Simulation summary

1. CdZnSi2S6 (R3), +3.38% shear strain between [11-20] and [1-100]: GGA-PBEsol mean NN distance 2.273 Å, minimum first-shell coordination distance d_min of Cd 2.532 Å, maximum distance from Cd to its first-shell neighbors 2.541 Å
2. W2Re (Fmmm), +2% biaxial strain in the (001) plane, other dimensions held: GGA-PBEsol mean NN distance 2.717 Å, minimum first-shell coordination distance d_min of Re 2.717 Å, maximum distance from Re to its first-shell neighbors 2.769 Å
3. Bi2ScSbTe6, atomically thin sheet: r²SCAN mean NN distance 2.969 Å, out-of-plane distance between the outermost atoms 7.421 Å, a 4.305 Å, b-axis lattice constant 7.545 Å, mean Sc-site bond distance (CN = 6) 2.987 Å
4. CoAuNi2Si4 (Pm), -3% biaxial strain in the (001) plane, other dimensions held: GGA-PBEsol mean NN distance 2.257 Å, minimum first-shell coordination distance d_min of Au 2.369 Å, maximum distance from Au to its first-shell neighbors 2.720 Å
5. NbW2Ta (P2/m), -2.4% biaxial strain in the (001) plane, other dimensions held: r²SCAN mean NN distance 2.734 Å, minimum first-shell coordination distance d_min of W 2.733 Å, maximum distance from W to its first-shell neighbors 2.794 Å
6. YScSi2O7 (C2), +1% biaxial strain in the (001) plane, other dimensions held: GGA-PBE mean NN distance 1.749 Å, minimum first-shell coordination distance d_min of Sc 2.145 Å, maximum distance from Sc to its first-shell neighbors 2.173 Å
7. CsRbSnBr6 (F-43m), on the lattice of CsRbSnI6: GGA-PBE mean NN distance 3.018 Å, average distance from the Br site to the atoms in its nearest-neighbour shell 2.670 Å
8. zirconium orthogermanate (P2/c), on the lattice of ZrSiO4: GGA-PBE mean NN distance 1.868 Å, mean Ge-site bond distance (CN = 6) 1.888 Å
9. PdPtGeSi (Pm), on the lattice of NiPtGeSi: GGA-PBE mean NN distance 2.425 Å, mean Pd-site bond distance (CN = 10) 2.651 Å
10. Si2AsP, sheet, +2% biaxial strain in its plane: GGA-PBE mean NN distance 2.331 Å, out-of-plane distance between the outermost atoms 4.687 Å, minimum first-shell coordination distance d_min of P 2.285 Å, maximum distance from P to its first-shell neighbors 2.332 Å
11. VS2, sheet: GGA-PBE mean NN distance 2.370 Å, out-of-plane distance between the outermost atoms 2.990 Å, a 3.185 Å, mean V-site bond distance (CN = 6) 2.370 Å
12. AgCdVO4 (Pnma), -3.6% uniaxial strain along [001], other dimensions held: GGA-PBE mean NN distance 1.885 Å, minimum first-shell coordination distance d_min of O 1.704 Å, maximum distance from O to its first-shell neighbors 1.782 Å
13. VWC2 (P-6m2), +2.25% shear strain between [1-100] and [0001]: GGA-PBEsol mean NN distance 2.037 Å, minimum first-shell coordination distance d_min of V 2.037 Å, maximum distance from V to its first-shell neighbors 2.080 Å
14. Sc2GaN3 (Immm), +3.6% uniaxial strain along [100], other dimensions held: GGA-PBEsol mean NN distance 2.214 Å, minimum first-shell coordination distance d_min of Ga 2.205 Å, maximum distance from Ga to its first-shell neighbors 2.233 Å
15. RuNbO4 (Cmmm), on the lattice of VNbO4: GGA-PBEsol mean NN distance 1.977 Å, mean Ru-site bond distance (CN = 6) 1.984 Å
16. ordered Mg0.5Zn0.5O (P3m1), -2.4% uniaxial strain along [11-20], other dimensions held: GGA-PBE mean NN distance 1.978 Å, minimum first-shell coordination distance d_min of O 1.966 Å, maximum distance from O to its first-shell neighbors 1.996 Å
17. HfSiC2 (P3m1), on the lattice of TiSiC2: GGA-PBE mean NN distance 1.917 Å, mean Hf-site bond distance (CN = 4) 2.058 Å
18. orthorhombic platinum monosilicide (Pnma), +3.6% shear strain between [100] and [001]: GGA-PBEsol mean NN distance 2.416 Å, minimum first-shell coordination distance d_min of Pt 2.389 Å, maximum distance from Pt to its first-shell neighbors 2.914 Å
19. ferruccite (sodium borofluoride), +3.6% shear strain between [010] and [001]: GGA-PBEsol mean NN distance 1.556 Å, minimum first-shell coordination distance d_min of B 1.404 Å, maximum distance from B to its first-shell neighbors 1.409 Å
20. HfCr2Ta3N6 (Pmm2), on the lattice of HfTi2Ta3N6: GGA-PBE mean NN distance 2.173 Å, mean Cr-site bond distance (CN = 6) 2.175 Å
21. ZnPTe3 (R-3), on the lattice of MnPTe3: rev-vdW-DF2 mean NN distance 2.495 Å, mean Zn-site bond distance (CN = 6) 2.820 Å
22. gallium monoselenide, atomically thin sheet, +3% uniaxial strain in its plane, at right angles to a shortest lattice vector, other dimensions held: GGA-PBE mean NN distance 2.488 Å, out-of-plane distance between the outermost atoms 4.763 Å, minimum first-shell coordination distance d_min of Se 2.505 Å, maximum distance from Se to its first-shell neighbors 2.527 Å
23. lanthanum diiodide, atomically thin sheet, +0.8% biaxial strain in its plane: GGA-PBEsol mean NN distance 3.331 Å, out-of-plane distance between the outermost atoms 3.718 Å, minimum first-shell coordination distance d_min of I 3.331 Å, maximum distance from I to its first-shell neighbors 3.909 Å
24. TiBiAl2O6 (R3), +3% shear strain between [11-20] and [1-100]: GGA-PBEsol mean NN distance 1.933 Å, minimum first-shell coordination distance d_min of Bi 2.274 Å, maximum distance from Bi to its first-shell neighbors 2.537 Å